PET-MAD-S 1.6 (machine-learned potential) gives Li4Cd2CS2 [P4/mmm] an E_f of -0.36 eV atom⁻¹.
PBEsol+D3(BJ) gives w-BN an average electron effective mass of 0.41 m_0.
DFT-PBE gives AgCu2Al [F-43m] an average DOS within approximately ±0.2 eV of the Fermi level of 0.276 states/eV per atom and an average Fermi velocity of 12.14 10⁵ m/s.
PBE+D3(BJ) gives ZrS3 [P21/m] (remark: doubtful) a relative permittivity εr (electronic contribution, averaged over directions) of 8.022 and a direction-averaged n(0) of 2.832.
rVV10 predicts that InBN2 [Pmma] has a volumetric mass density of 4.842 g/cm³, a nearest-neighbor distance averaged over all atoms of 1.613 Å, a length of lattice vector a of 6.568 Å, a lattice constant b of 2.864 Å, a cell parameter along the c axis of 5.604 Å and an In-site bond length averaged over the 3 nearest neighbours of 2.052 Å.
DFT (LDA) predicts that Hf2Ti2MoN5 [R3m] has a cell volume per atom of 10.1 A^3/atom.
PBE+D3(BJ) predicts that InB7N8 [Cmm2] has an E_f of -0.75 eV atom⁻¹.
PET-MAD-S 1.6+D3(BJ) (machine-learned potential) predicts that SbSI [P21/m] (-1.5% uniaxial strain along [100], other dimensions held) has a σ (uniaxial, tension positive) of -0.361 GPa.
optB88-vdW gives WMoN2 [P63/mmc] a calculated VBM–CBM gap of 0.00 eV.
WC predicts that W3MoO12 [Pmm2] (-0.8% biaxial strain in the (001) plane) has a cell volume per atom of 13.8 A^3/atom.
DFT (LDA) gives Cu2Sb2Se5 [P-3m1] (remark: doubtful: it includes the strain energy of another functional's geometry) an E_f of -0.14 eV atom⁻¹.
SevenNet-l3i5 (machine-learned potential) predicts that LuTaO4 [Cmmm] has an incompressibility of 185 GPa.
HSE06@PBE gives CsAg3O2 [P-3m1] a calculated direct band gap of 2.640 eV.
GFN1-xTB (tight binding) predicts that W2Mo2Se7Te [Pm] (remark: doubtful: it relaxed to a cell whose proportions differ from the given one's by over 8%) has a softest optical mode frequency at q = 0 (negative if unstable) of 30.41 cm^-1.
PET-OMAD-S (machine-learned potential) gives CSi2 [P3m1] a cell volume per atom of 12.8 A^3/atom.
PET-OMat-S (machine-learned potential) gives Co2OS [R3m] (remark: doubtful: it relaxed to a cell whose proportions differ from the given one's by over 8%) a softest optical mode frequency at q = 0 (negative if unstable) of 125.5 cm^-1.